Computed values

When Ti2AlB2 (Cmmm) is calculated with DFT (r2SCAN), the E_hull (compound itself excluded from the hull) is 23 meV per atom and the N(E_F) is 0.33 per eV per atom. When tetragonal BePdS₂ (P4₂/mmc) (temperature: 300, bands: hse06, carriers: holes, doping: 19) is calculated with phonons at Γ and the response to a field (r2SCAN), the DC dielectric constant specified in the AMSET settings is 10.6 and the ħω_po is 39 meV. When orthorhombic CsAgTe (Pnma) is calculated with DFT (r2SCAN), the average electron effective mass is 0.15 m0. We ran r2SCAN+rVV10 on rhombohedral ZnGaSbTe (R3m) and found that its crystal density is 5.63 g/cm^3, its E_hull (compound itself excluded from the hull) is 25 meV per atom and its cohesive energy E_c is 2.85 eV/atom. When tetragonal BaMg(O₂)₂ (I4₁/amd) is calculated with DFT (r2SCAN) (remark: without LO-TO splitting), the highest phonon wavenumber at q = 0 (without LO–TO splitting) is 1029 cm⁻¹. We ran phonons alone in r2SCAN, at 300 K on orthorhombic CaNiAl₄ (Cmcm) and found that its electron mean free path λ at 300 K (r2SCAN) is 12.0 nm. When orthorhombic Cs₂Na₂ZrTe₄ (C222) is calculated with r2SCAN+rVV10, the magnetic moment is 0.0 Bohr magnetons per atom. We ran DFT (PBE) on rhombohedral Sr₃Ag₂Te₂ (R3̄m) and found that its crystal density is 5.18 g/cm^3, its E_hull (compound itself excluded from the hull) is 47 meV per atom, its cohesive energy E_c is 3.19 eV/atom and its N(E_F) is 0.26 per eV per atom. We ran DFT (r2SCAN) on Nd8Ti9O24S6 (C2/m) and found that its V/N is 15 Å³ per atom. When tetragonal LaIrSb₂ (P4/nmm) is calculated with DFT (r2SCAN), the ρ(300 K) for 8 nm × 8 nm wire from r2SCAN is 48.9 uOhm cm. We ran r2SCAN+rVV10 on BaPtI6 (C2/c) and found that its crystal density is 5.86 g/cm^3, its E_hull (compound itself excluded from the hull) is -2 meV per atom and its cohesive energy E_c is 3.03 eV/atom. When orthorhombic LuY₂BeB₅ (Amm2) (compare: mixture) is calculated with DFT (PBE), the PBE-optimized volume is 12.43 Å³ per atom and the ΔE_f (PBE) is -0.477 eV/atom. When rutile tantalum dioxide (P4₂/mnm) is calculated with r2SCAN, from the optical spectrum, the free-carrier plasma frequency ω_p is 4.97 eV. When orthorhombic Ca₂AcHF₆ (Imm2) is calculated with DFT (r2SCAN), the E_form is -3.8 eV/atom. We ran DFT (r2SCAN) on tetragonal ScFeGa₅ (P4/mmm) and found that its calculated VBM–CBM gap is 0.0 eV. We ran DFT (r2SCAN) on trigonal AlSnSbO₆ (P312) and found that its crystal density is 6.29 g/cm^3 and its cohesive energy E_c is 5.06 eV/atom. We ran phonons alone in r2SCAN, at 300 K on orthorhombic LuMgInGa (Pmmm) and found that its electron mean free path λ at 300 K (r2SCAN) is 16.4 nm. When MnO2 (P42/mnm) is measured, the density is 5.06 g/cm³ (pyrolusite, from specific gravity). We ran r2SCAN+U on rutile manganese dioxide and found that its crystal density is 5.21 g/cm^3. We ran derived from perturbation theory for the dielectric response (r2SCAN) on monoclinic ZrTeS₂ (P2₁/m) and found that its in-plane birefringence is 1.294. We ran DFT (r2SCAN) on tetragonal scandium tantalate (I4̄m2) and found that its E_hull (compound itself excluded from the hull) is 31 meV per atom. When CaSO4 (Ama2) (no spin) is calculated with DFT (r2SCAN), the calculated VBM–CBM gap is 6.8 eV. When monoclinic Ag₃AsBr₆ (C2/m) is calculated with DFT (r2SCAN), the V/N is 27 Å³ per atom. We ran r2SCAN+rVV10 on tetragonal Na₂CaTeBr₂ (I4/mmm) and found that its V/N is 29 Å³ per atom. When hexagonal LaIr₃Al₂ (P6/mmm) is calculated with PBEsol, harmonic, the softest optical mode frequency at q = 0 in GGA-PBEsol (negative if unstable) is 29 cm⁻¹, the highest zone-centre vibrational frequency in PBEsol neglecting LO–TO splitting is 420 cm⁻¹, the minimum phonon wavenumber over wave vectors that double the unit cell (DFT-PBEsol, negative when imaginary) is -15 cm⁻¹, the most negative imaginary-mode wavenumber calculated with the PBEsol functional (0 if none) is -15 cm⁻¹ and the maximum phonon frequency (PBEsol) is 430 cm⁻¹.